DFT results

the third transition state in the aqueous cleavage of the Nb-N bond of NbO(OH)2-NHNbO(OH)2 (a cluster model of the oxidised surface of a nitride of Nb) by HF2⁻ (3 further explicit waters, etchant at 1 mol/L, a path on which the metal first binds the new group; at this point: Nb-N breaks) was studied in ωB97M-V/SMD//B3LYP-D4 (remark: the vibrations don't confirm a saddle), where its WBI of the Nb–N bond to the leaving group equals 0.03, its charge of the central Nb in Knizia's intrinsic atomic orbital scheme equals 1.89 e and its leaving N atom charge (IAO) equals -0.90 e. polar orthorhombic (Pca21) HfO2 with Y on 3.12% of the cation sites and F on 1.56% of the anion sites (stress-free, one quasi-random Hf31YO63F cell, single domain, axis 1 the long one and 3 along the polarization as counted from fluorite) was studied in LDA (remark: not checked against measurements), where its piezoelectric coefficient d33 equals -2.5 pm/V, its piezoelectric coefficient d31 equals -1.4 pm/V, its piezoelectric coefficient d32 equals -1.8 pm/V, its piezoelectric coefficient d15 equals -1.6 pm/V, its piezoelectric coefficient d24 equals 7.4 pm/V and its d33,f with in-plane substrate clamping, along c equals -3.62 pm/V.